Calculated properties

Formula  Space group  System  Method  Remark  Highest zone-center phonon [cm-1]
LiInSSe  I212121  +1.5% uniaxial strain along [100]  GGA-PBEsol  without LO-TO splitting  359